[rev-vdW-DF2] Mo(CH3C(CH2)(CH3)N)((CH3)3CN)(N(CH3)2)2 adsorbed on Mo(110) (remark: this method missed its lab check; some starts fell apart, so it may be short-lived): ΔEf [Mo(s), CH4(g), NH3(g), H2(g) reference] = 6.14 eV
[r2SCAN+rVV10//rev-vdW-DF2] Cu(CF3C(O)CC(CF3)O)(hfac) adsorbed on Al-terminated θ-CuAl2(001), hfac: hexafluoroacetylacetonate (remark: the same calculation in rev-vdW-DF2 missed its lab check): formation energy with Cu(s), H2O(g), CH4(g), HF(g) and H2(g) as reference species = 16.37 eV
[rev-vdW-DF2] Pt(MeCp)(CH3)2 adsorbed on Pt(111) (remark: this method missed its lab check): energy of formation from Pt(s), CH4(g) and H2(g) = 6.05 eV
[r2SCAN+rVV10//rev-vdW-DF2] Mo(cyclo[CCHCHCHCHCH]) adsorbed on Si-terminated Mo5Si3(110) (remark: the same calculation in rev-vdW-DF2 missed its lab check): energy of formation from Mo(s), CH4(g) and H2(g) = 7.02 eV
[rev-vdW-DF2] CHC(ads) on (Ni,Si)-terminated NiSi(111) (Si precoverage = 13.0 atoms/nm²), 1.16 nm² surface supercell (remark: this method missed its lab check on clean surfaces): E_f (vs. CH4(g), H2(g)) = 2.93 eV, adsorption energy penalty vs. the clean surface (positive = weaker binding) = -0.07 eV
[HSE06 (relaxed in HSE06)] interstitial Cl in amorphous In-Ga-Zn oxide (In:Ga:Zn = 3:1:1), mean over sites, Fermi level at the conduction band minimum, against ½Cl2 (remark: a learned potential made the glass; not checked against measurements): formation energy at charge -1 = -0.48 eV
[r2SCAN+rVV10//rev-vdW-DF2] SiH3SiH* on Co/Si-terminated CoSi2(110) (remark: the same calculation in rev-vdW-DF2 missed its lab check; some starts fell apart, so it may be short-lived): E_f (vs. SiH4(g), H2(g)) = -1.93 eV
[RPBE//rev-vdW-DF2] PH adsorbed on Si-terminated IrSi(011) (axes b < a < c) (remark: the same calculation in rev-vdW-DF2 missed its lab check): E_f (vs. PH3(g), H2(g)) = -0.81 eV
[RPBE//rev-vdW-DF2] O atom adsorbed on Rh(211) at an O precoverage of 15.0 nm⁻², 1.07 nm² surface supercell (remark: the same calculation in rev-vdW-DF2 missed its lab check on clean surfaces; the search may have missed a lower arrangement of the layer): E_f (vs. H2O(g), H2(g)) = 2.40 eV, adsorption energy penalty vs. the clean surface (positive = weaker binding) = 2.03 eV
[RPBE//rev-vdW-DF2] CHCHCC on the Si/Ti-terminated C54 TiSi2(131) surface (a < b < c setting) (remark: the same calculation in rev-vdW-DF2 missed its lab check): E_f (vs. CH4(g), H2(g)) = 5.69 eV
[RPBE//rev-vdW-DF2] adsorbed RuO on Ru(0001) with preadsorbed I at 5.9 atoms/nm², 1.02 nm² surface supercell (remark: the same calculation in rev-vdW-DF2 missed its lab check on clean surfaces): energy of formation from Ru(s), H2O(g) and H2(g) = 1.84 eV, adsorption energy penalty vs. the clean surface (positive = weaker binding) = 0.64 eV
[HISS] substitutional nitrogen impurity (N_O) in amorphous In-Ga-Zn-O of composition In:Ga:Zn = 1:3:2, EF = E_CBM, chemical potentials from ½N2 and ½O2, O site with bonds of 1.79 Å to Ga, 1.94 and 2.10 Å to Zn and 2.41 Å to In before substitution (remark: a learned potential made the glass; not checked against measurements, and a related check on crystals missed; a single hole may be bound too weakly; one site in one model): formation energy at charge 0 = 5.07 eV